Simulation summary

DFT-LDA predicts that the (10-10) surface plane of hexagonal Sc3IrRh2Sn3 [P-62m] (19.2 Å slab) (remark: doubtful: it includes the strain energy of another functional's geometry) has a surface energy σ of 1.73 J/m^2. rev-vdW-DF2 gives the (110) surface plane of tetragonal Ta4Ru [I4/m] (5.1 Å slab) (remark: doubtful: it includes the strain energy of another functional's geometry) a surface energy σ of 3.43 J/m^2. GGA-PBEsol predicts that the (11-20) surface of Ni3CuAl3 [R3m] (4.0 Å film) has a surface energy σ of 1.70 J/m^2. GGA-PBEsol gives the (11-20) surface plane of rhombohedral CdSnO3 [R3c] (5.5 Å slab) a surface energy σ of 1.05 J/m^2. HSE predicts that the (100) surface plane of tetragonal CaRuNiGa2 [I-4m2] (6.2 Å slab) (remark: doubtful: it includes the strain energy of another functional's geometry) has a surface energy σ of 1.54 J/m^2. PET-OMat-S (machine-learned potential) predicts that the (11-20) surface plane of hexagonal Hf2CSi [P6_3/mmc] (8.1 Å slab) has a surface energy σ of 1.88 J/m^2. HSE predicts that the (100) surface of HfPdGa2 [Pnma] (9.8 Å film) (remark: doubtful: it includes the strain energy of another functional's geometry) has a surface energy σ of 1.86 J/m^2. MACE-MPA-0 (machine-learned potential) predicts that the (001) surface plane of orthorhombic ordered Ta0.6Nb0.4C [Immm] (15.7 Å slab) has a surface energy σ of 2.73 J/m^2. PET-OMAD-S (machine-learned potential) predicts that the (001) surface plane of monoclinic Ag2SO3 [P2_1/c] (9.4 Å slab) has a surface energy σ of 0.28 J/m^2. MS-PBEl predicts that the (010) surface plane of monoclinic BaAgF6 [C2/m] (11.5 Å slab) (remark: doubtful: it includes the strain energy of another functional's geometry) has a surface energy σ of 0.08 J/m^2. HSE gives the (10-10) surface plane of hexagonal YScIr [P-62m] (12.2 Å slab) (remark: doubtful: it includes the strain energy of another functional's geometry) a surface energy σ of 1.12 J/m^2. HSE12s gives the (110) surface plane of tetragonal ordered YGa0.2Al0.8 [P4/mmm] (10.1 Å slab) (remark: doubtful: it includes the strain energy of another functional's geometry) a surface energy σ of 1.13 J/m^2. HSE predicts that the (11-20) surface plane of rhombohedral InTeS2 [R-3m] (3.8 Å slab) (remark: doubtful: it includes the strain energy of another functional's geometry) has a surface energy σ of 0.14 J/m^2. DFT-LDA predicts that the (110) surface of Sc2Ag3 [I4/mmm] (9.8 Å film) (remark: doubtful: it includes the strain energy of another functional's geometry) has a surface energy σ of 1.35 J/m^2. r2SCAN+D3(BJ) predicts that the (100) surface plane of tetragonal CuIn2AsS2 [I-4m2] (8.1 Å slab) has a surface energy σ of 0.65 J/m^2. GGA-PBEsol gives the (11-20) surface plane of rhombohedral Mg2Zn3STe4 [R3m] (4.3 Å slab) a surface energy σ of 0.30 J/m^2.